{"compound": "CdGa2GeN4", "space_group": "No. 121", "method": "MACE-MPA-0+D3(BJ) (machine-learned potential)", "GH [GPa]": 81.29, "Hill-averaged Young's modulus [GPa]": 209.8, "elastic constant C11 [GPa]": 232.4, "elastic constant C12 [GPa]": 138.4, "elastic constant C13 [GPa]": 136.9, "elastic constant C33 [GPa]": 215.4}